DFT results

Q: What does PBEsol give for tetragonal GaB2N2P in I-4m2, #119 (-1.2% biaxial strain in the (001) plane)?
A: The volume is 9.4 Å³/atom.

Q: What does vdW-DF-cx give for cubic sodium gallium hydride in F-43m, #216?
A: The lowest optical phonon at the zone centre (negative if imaginary) is -381.3 cm⁻¹.

Q: What does PBEsol give for rhombohedral Hg4ZnS3Se2 in R3m, #160?
A: The elastic constant C44 is 14.80 GPa, the Poisson's ratio (Hill average) is 0.369, the longitudinal speed of sound in a polycrystal is 3.327 km/s, the transverse speed of sound in a polycrystal is 1.517 km/s and the elastic Debye temperature is 173.2 K.

Q: What does PBEsol give for AlNbO4 in P2/c?
A: The shear modulus (Hill average) is 90.67 GPa, the Young's modulus (Hill average) is 237.7 GPa, the Poisson's ratio (Hill average) is 0.311, the longitudinal speed of sound in a polycrystal is 8.064 km/s and the transverse speed of sound in a polycrystal is 4.225 km/s.

Q: What does SCAN give for orthorhombic Fr2Rb6Te3Se in Fmm2, #42 (remark: doubtful: it includes the strain energy of another functional's geometry)?
A: The energy of formation is -1.15 eV/atom.

Q: What does PBEsol give for tetragonal IrPt3 in I4/mmm, #139?
A: The phonon-limited resistivity at 300 K is 12.7 μΩ cm.

Task: estimate the LDA result for L21 Co2FeAl (+0.75% uniaxial strain along [111]).
Answer: net moment 1.21 μB/atom
Measurements on unstrained Co2FeAl (Heusler, Fm-3m) find a saturation moment per atom of 1.3 μB.

Q: What does PBEsol give for triclinic Zr2TaNb5S12 in P1, #1?
A: The bulk modulus is 66 GPa.

Task: estimate the r2SCAN result for tetragonal YRu2Zn2C in P4/mmm, #123.
Answer: energy of formation -0.35 eV/atom

Q: What does HSE06 give for tetragonal La3RuZn2 in P4/mmm, #123?
A: The bulk modulus is 55 GPa.

Task: estimate the MACE-MPA-0 (machine-learned potential) result for trigonal CaCu2Se2 in P-3m1, #164.
Answer: energy of formation -0.85 eV/atom

Task: estimate the HSE06 result for Ta3Sn in Pm-3n (-0.5% uniaxial strain along [111]).
Answer: calculated band gap 0.00 eV
Experiment gives unstrained Ta3Sn (A15, Pm-3n) a band gap of 0 eV (a metal, no gap).

Task: estimate the PET-OMat-S (machine-learned potential) result for cubic CaAgBi in F-43m, #216.
Answer: lowest optical phonon at the zone centre (negative if imaginary) 99.04 cm⁻¹

Q: What does PBEsol give for orthorhombic Cs2AuAs in Cmcm, #63 (at 8 GPa)?
A: The calculated band gap is 0.28 eV.

Q: What does PBEsol give for cubic MoFeCoPb in F-43m, #216?
A: The net moment is 0.73 μB/atom.

Task: estimate the PBEsol result for orthorhombic SrCaMgPSb in Cmc21, #36.
Answer: hole mass (harmonic mean over directions) 0.442 m_e, shear modulus (Hill average) 26.45 GPa, Young's modulus (Hill average) 65.71 GPa, Poisson's ratio (Hill average) 0.242, longitudinal speed of sound in a polycrystal 4.618 km/s and transverse speed of sound in a polycrystal 2.693 km/s